Computed values

hexagonal Sb2Te (space group P-3m1, trigonal), (0001) biaxial strain, ε = +1% | DFT (LDA) (remark: doubtful) | density of states within about 0.2 eV of the Fermi energy 0.076 states/eV per atom
ZrPtSe4 (space group P2/m) | PBE+D3(BJ) | atomic volume 22.2 A^3/atom